compound & space group & functional & ΔE vs. I4mm order [meV/atom] \\
\hline
SrLaCuO4 & Cmmm & r²SCAN & -2.607 \\